DFT results

hybrid DFT (HSE06) run on alpha-Al₂O₃, oxygen-site carbon neighboring oxygen-site nitrogen (C_O–N_O), charge +2, spin 1/2, about C1 symmetry, nucleus: Al with 4 O at 1.78 to 2.06 Å, 1 N at 1.97 Å and 1 C at 2.14 Å, 2.14 Å from the atom with the most spin (remark: the isotropic part lacks core polarization) finished: smallest-magnitude principal value of the ²⁷Al hyperfine tensor = 3.26 MHz, intermediate-magnitude principal value of the ²⁷Al hyperfine tensor = -9.38 MHz, aluminum-27 A-tensor principal value with the largest magnitude = -10.4 MHz